Calculated properties

rock-salt PbSe [Fm-3m], interstitial Ti; DD-RSH-CAM (remark: this charge state isn't settled); d_min(Ti–Se), q = +3: 2.52 angstrom; d_min(Ti–Se), q = +2: 2.65 angstrom
MgZnSe2 [P-4m2], Ti on Mg's site, an ordered alloy; r²SCAN+rVV10; d_min(Ti–Se), q = +2: 2.43 angstrom; Ti displacement from the ideal lattice site, charge state +2: 0.01 angstrom; d_min(Ti–Se), q = +1: 2.51 angstrom; Ti displacement from the ideal lattice site, charge state +1: 0.00 angstrom; d_min(Ti–Se), q = 0: 2.58 angstrom; Ti displacement from the ideal lattice site, charge state 0: 0.01 angstrom